DFT results

Formula & System & Functional & Remark & Hafnium 4f7/2 ionisation energy referred to the adsorbate-free surface's vacuum level after calibration against a single measured line [eV] \\
\hline
hydroxylated monoclinic HfO2(-111), with 2.3 terminal OH and 2.3 bridging OH per nm² & surface Hf atom (bonded to 6 O, and to O of the adsorbate; 1.6 Å below the adsorbate-free surface's top heavy atom) beside the adsorbed product of the step Ru(chd)(CO)3 → Ru(chd)(CO)2* + CO (chd = 1,3-cyclohexadiene), coverage 0.76 per nm² & r2SCAN ΔSCF on r2SCAN+rVV10 geometries & its lab check passed, but had no case like this; its calibration, in a metal, may not carry over; the product may have lower forms; less sure for a transition metal in a compound & 21.64 \\